Simulation summary

O_i in amorphous InGaZnO4 (charge -2, as an oxide ion, with O bonded to Zn at 1.95 Å, Zn at 1.99 Å, Ga at 2.01 Å, In at 2.43 Å) was studied in DFT (r2SCAN) (remark: a learned potential made the glass), where its highest local vibrational mode frequency of the defect (harmonic, frozen host) equals 548 cm⁻¹ and its Bader charge q_Bader of that O equals -1.31 e.